Computed values

MgIrO4 (Pnc2) by DFT-r2SCAN → vibrational entropy (50 K) 4.2 J/(mol K)
CdS (R3m) by r²SCAN+rVV10 → vibrational entropy (50 K) 13.2 J/(mol K), vibrational entropy (100 K) 29.6 J/(mol K), vibrational entropy (200 K) 55.0 J/(mol K), vibrational entropy (298 K) 72.8 J/(mol K), vibrational entropy (600 K) 106.2 J/(mol K), vibrational entropy (1000 K) 131.4 J/(mol K) [measured: CdS (wurtzite, P63mc): standard entropy = 71 J/(mol K) (298 K)]
monoclinic Cr(SO₄)F (No. 15) by r²SCAN+U → vibrational entropy (50 K) 5.6 J/(mol K)
monoclinic Ti₆O₁₁(OH)₂ (No. 12) by DFT-r2SCAN → vibrational entropy (50 K) 13 J/(mol K)
monoclinic Li₃RuO₄ (No. 13) by DFT-r2SCAN → vibrational entropy (50 K) 3.2 J/(mol K)